[LC-ωPBE-D3(BJ)/SMD//B3LYP-D4] aqueous GeHF2-SiH3 + OH⁻ reaction (Ge–Si cleavage, SiGe cluster model), extra explicit waters: 3, etchant: 1 M, mechanism: associative (remark: this method missed its lab check; no saddle was found, so a constrained structure stands in for it): Gibbs free energy change ΔG on going from the separated reactants to the second TS (Ge–Si scission) at 25 °C = 98.7 kJ/mol
[HSE06 ΔSCF on r2SCAN geometries] monoclinic HfO2, carbon–hydrogen complex (C_O–H_i), charge +3, on the O site with 3 Hf at 2.04 to 2.14 Å, atom: C with 1 H at 1.08 Å, 2 O at 1.44 to 1.46 Å and 3 Hf at 2.35 to 2.71 Å, part of the defect (remark: such values missed their lab check): C 1s binding energy minus that of interstitial carbon in charge state +4 = -4.55 eV
[transition-state theory on optB88-vdW//r2SCAN+rVV10] bare Ru(0001), reaction CoCp(CO)2 → C7H4CoO2* + H* (by C-H scission; CoCp(CO)2 = dicarbonyl(cyclopentadienyl)cobalt), 1.01 nm² cell, gas at 10 Pa (remark: r2SCAN+rVV10 missed its lab check on sticking probabilities; a lower path may exist; with estimated vibrations): log10 of the rate constant from the adsorbed state in s⁻¹ at 250 °C = 6.9
[r2SCAN on r2SCAN+rVV10 geometries] amorphous Al2O3 with 7.2 OH per nm², C atom (bonded to 2 H and 2 C; one of 2 alike) of intact adsorbed BuOH, coverage 0.90 per nm² (remark: one small patch, and a learned potential made the glass; the surface is metastable, as it has a lower form): net Bader charge of the carbon atom in the ground state = 0.08 e, atoms-in-molecules (AIM) charge on C with the core vacancy present and its charge counted = -1.05 e, Bader electrons gained by the adsorbate upon core-hole creation (overestimates the charge transfer) = 0.07, CLS_max − CLS_min for C 1s over like atoms (initial state) = 0.17 eV
[r2SCAN+rVV10] HCOOH/β-Ga2O3(010) adsorption system, bare surface, associative (non-dissociative) adsorption at 0.73 nm⁻² (remark: the surface is metastable, as it has a lower form; at best metastable, as a reacted form is lower in r2SCAN+rVV10; a bond of the surface opens): deformation energy of the surface = 2.11 eV, adsorbate deformation energy = 2.17 eV, interaction energy between the distorted adsorbate and distorted surface = -6.47 eV, change in nonlocal dispersion energy on adsorption = -0.22 eV, ΔZPE_ads = 0.09 eV, highest adsorbate harmonic frequency = 3029 cm-1
[r2SCAN] rock-salt LuTe (space group Fm-3m), r²SCAN geometry (remark: without dispersion, so weakly bound layers or chains may lie too far apart; the lattice has imaginary phonons at 295 K in one or more functionals): specific Sharvin conductance, (001) plane = 0.593 ×10¹⁵ S/m², specific Sharvin conductance, (110) plane = 0.663 ×10¹⁵ S/m², specific Sharvin conductance, (111) plane = 0.696 ×10¹⁵ S/m²
[transition-state theory on r2SCAN+rVV10] TiN(111), with a full layer of F in the places of the next N, reaction F* + BuSH → SBu* + HF (BuSH = butanethiol), 0.93 nm² cell, gas at 10 Pa (remark: not checked against measurements): −kB d ln k_des/d(1/T) of the gaseous product at 250 °C = 0.25 eV, log10 of the pre-exponential factor for product desorption in s⁻¹ at 250 °C = 14.7, decadic logarithm of the rate constant for release of the gaseous product from the surface in s⁻¹ at 250 °C = 12.3
[B2GP-PLYP-D3(BJ)//ωB97X-D3(BJ)] the gas-phase dissociative electron attachment e⁻ + CpH → Cp + H⁻, parent molecule: cyclopentadiene (remark: not checked against measurements): thermodynamic threshold (T = 0 K) = 2.90 eV
[PBE0-D3(BJ) on r2SCAN+rVV10 geometries] hydrogenated amorphous silicon carbonitride (SiCN:H) with 39% H (modelled as Si36N22C28H54), reaction Si-N + CH3OH → Si-OCH3 + H-N of one molecule with one Si-N bond, at one 1.75 Å bond picked for a low transition state, with the attacked Si bonded to 1 H and 3 N, and the leaving N to 3 Si at angles of 113° and 122° to the bond (remark: not checked against measurements; the glass is a bond-switching model): ΔE(free molecule + empty glass → pre-reaction complex) = -0.57 eV
[ωB97M-V//ωB97X-D3(BJ)] gas-phase dissociation GaMe2(CH2tBu) → GaMe(CH2tBu) + CH3 (remark: not checked against measurements): dissociation energy at 0 K = 3.22 eV
[ωB97M-V//ωB97X-D3(BJ)] gas-phase dissociation GeCl(OEt)⁻ → GeCl⁻ + OEt (remark: not checked against measurements; a structure keeps a stray imaginary mode): dissociation energy D_0 = 3.41 eV
[r2SCAN+rVV10//rev-vdW-DF2] Al(N(CH3)2) adsorbed on W(110) (remark: the same calculation in rev-vdW-DF2 missed its lab check): formation energy w.r.t. Al(s) + CH4(g) + NH3(g) + H2(g) = 0.09 eV